{"compound": "Mg17V6O32(11-20) slab", "space_group": "R-3m, rhombohedral", "method": "r2SCAN", "remark": "may be polar", "surface energy [J/m2]": 1.59}
{"compound": "CuZn26O27(110) slab", "space_group": "I4/mmm, tetragonal", "method": "r2SCAN", "surface energy [J/m2]": 0.83}